{"formula": "In2HfI4Cl2", "sg": "C2/m, No. 12", "xc": "r2SCAN+rVV10", "depth of the monolayer valence band maximum below the vacuum level [eV]": 6.17, "monolayer electron affinity χ [eV]": 4.00, "layer thickness d (between outermost atomic centres) [Å]": 3.32, "interlayer distance in the bulk crystal [Å]": 6.24, "d_min (interlayer, atom to atom) [Å]": 3.62}
{"formula": "SnSO4", "sg": "Pnma, No. 62", "xc": "r2SCAN+rVV10", "depth of the monolayer valence band maximum below the vacuum level [eV]": 8.35, "monolayer electron affinity χ [eV]": 3.48, "layer thickness d (between outermost atomic centres) [Å]": 5.02, "interlayer distance in the bulk crystal [Å]": 4.38, "d_min (interlayer, atom to atom) [Å]": 2.88}